We ran PET-OMat-S (machine-learned potential) on orthorhombic Pd-Mg-Al compound Pd3Mg3Al2 in Pmm2 and found that its cell volume per atom is 17 Å3/atom.
We ran PBE on SrPbTi2O6 in I4mm (+1.5% uniaxial strain along [100]) and found that its total energy per atom referenced to zero strain is 0.878 meV per atom and its uniaxial normal stress (compression negative) is 1.562 GPa.
We ran PET-OMat-S (machine-learned potential) on monoclinic ordered CsGeCl1.5Br1.5 in Cm and found that its formation energy from the elements is -1.4 eV per atom.
When orthorhombic Mn-Fe-Pd-Ni compound MnFePd3Ni3 in Amm2 is calculated with MACE-MPA-0 (machine-learned potential), the cell volume per atom is 13 Å3/atom.
When Li2TaNbO6 in R3 (+2% biaxial strain in the (0001) plane) is calculated with PBEsol (remark: doubtful), the electron effective mass is 1.37 m_0.
When Sr3ZrTiO7 in I4mm is calculated with MACE-MPA-0 (machine-learned potential), the formation energy from the elements is -3.2 eV per atom.
When monoclinic Lu2TaPO8 in Cm is calculated with r2SCAN (remark: doubtful: it includes the strain energy of another functional's geometry), the formation energy from the elements is -3.1 eV per atom.
When MnBr2 in C2/m (+1.6% biaxial strain in the (001) plane) is calculated with r2SCAN+rVV10 (remark: doubtful), the electron effective mass is 1.76 m_0.